First-principles data

Crystal; Space group; Case; Theory; Remark; Result
gaseous SbF; -; name: antimony monofluoride; binary-encounter-Bethe (BEB) theory on G0W0 levels//ωB97X-D3(BJ); not checked against measurements; "total electron-impact ionization cross section at 70 eV 5.62 Å²; total electron-impact ionization cross section at 100 eV 5.39 Å²; total electron-impact ionization cross section at 200 eV 4.26 Å²; total electron-impact ionization cross section at 500 eV 2.52 Å²; total electron-impact ionization cross section at 1000 eV 1.53 Å²"
hexagonal tantalum nitride; P-6m2; interstitial I diffusion, host N pushed off its site and replaced by I in the relaxed initial state; PBEsol on rescaled r2SCAN geometries; "not checked against measurements; the small cell strains the interstitial, raising its energy; the small cell strains the saddle, raising its energy; a lower path may have been missed"; "migration barrier for diffusion within the (001) plane (without zero-point energy) 5.39 eV; migration barrier for diffusion within the (001) plane (with zero-point energy from r2SCAN) 5.37 eV"
an extra W atom in amorphous GeS2; -; mean over cells' lowest sites; r²SCAN; "not checked against measurements; a learned potential made the glass; the guest binds to a flaw of the glass in some cells; inside a band"; transition level above valence band (+4/+2) -1.01 eV
gaseous Zn(C8H14NO)2 (C8H14NO has SMILES CCCN=C(C)C=C(C)[O-]); -; derived from the crystal (space group C2, 2 formula units per primitive cell); rev-vdW-DF2; -; lowest harmonic wavenumber 18 cm-1
anatase titanium dioxide; I4_1/amd; vanadium atom occupying a Ti lattice site, charge +2, spin 1/2, about C1 symmetry, nucleus: V with 6 O at 1.69 to 2.09 Å, part of the defect, 2.09 Å from the atom with the most spin; DD-PBE0 on HSE06 geometries; "transition-metal guests' couplings missed their lab check; a lower, rearranged state exists"; "isotropic ⁵¹V hyperfine coupling a -14.5 MHz; axial ⁵¹V hyperfine coupling b (A∥ = a + 2b) 1.40 MHz"
β-silicon nitride; -; Ge atom occupying a Si lattice site neighboring a C atom occupying a Si lattice site (GeSi–CSi), charge +1, spin 1/2, about C1 symmetry, nucleus: Si with 4 N at 1.72 to 1.73 Å, 1.72 Å from the atom with the most spin; r2SCAN on HSE06 geometries; -; net spin on the atom (in its Voronoi cell) 0.007 electrons
HCOOH* → HCOO* + H* on Mo(321) precovered with 1.2 C6H6/nm²; -; simulation cell of 1.67 nm² in the surface plane; RPBE//rev-vdW-DF2; any barrier to entering the layer is left out; energy of the transition state relative to the gas-phase reactant -0.16 eV
amorphous In-Zn oxide (In:Zn = 2:1); -; "O atom (bonded to 1 In and 3 Zn; 3.74 Å from the defect) at an O vacancy (charge +2; the missing O was bonded to 1 In and 3 Zn; nearest metals Zn at 1.8 Å, Zn at 2.0 Å, In at 2.7 Å, Zn at 2.7 Å and In at 3.3 Å)"; HSE06 on r2SCAN geometries; "such values missed their lab check; a learned potential made the glass"; quadrupole coupling C_Q of ¹⁷O -2.74 MHz
alpha-Al2O3; R-3c; Hf on Al's site next to Hf on Al's site, in its lowest form at each charge; DD-r2SCAN; "the spin is unsure; the supercell may bias an open shell's anisotropy; not checked against measurements"; "lowest principal value of the elastic dipole (positive if it expands the crystal) (charge 0) 31.2 eV; middle principal value of the elastic dipole (positive if it expands the crystal) (charge 0) 38.5 eV; highest principal value of the elastic dipole (positive if it expands the crystal) (charge 0) 50.7 eV"
the aqueous cleavage of the Zn-Te bond of Zn(OH)(H2O)2-TeH (a cluster model of ZnTe) by acid hydrolysis with H3O⁺; -; 3 further explicit waters, etchant at 1 mol/L, hydrolysis; r2SCAN-D4/SMD//B3LYP-D4; "this method missed its lab check; includes the metal's uptake of water; the metal may hold too few waters"; "Gibbs energy of the reactant complex relative to the separated reactants (25 °C) -39.9 kJ/mol; Gibbs energy of the transition state relative to the separated reactants (Zn-Te breaks, 25 °C) 3.8 kJ/mol; Gibbs energy of the product complex relative to the separated reactants (25 °C) -18.4 kJ/mol"
P at the Σ17 (410)[001] symmetric tilt grain boundary in fcc Cu; -; 1.26 solute atoms per nm²; r²SCAN; this method missed its lab check; segregation energy from its most stable site in bulk Cu (negative if bound) (most stable site) -0.79 eV
SiHCl2 adsorbed on Si-terminated CoSi2(111) precovered with 3.4 (EtCp) per nm²; -; simulation cell of 1.49 nm² in the surface plane; RPBE//rev-vdW-DF2; "the same calculation in rev-vdW-DF2 missed its lab check on clean surfaces; the layer has a lower arrangement that the search missed"; formation energy (against HCl(g), SiH4(g) and H2(g)) -0.96 eV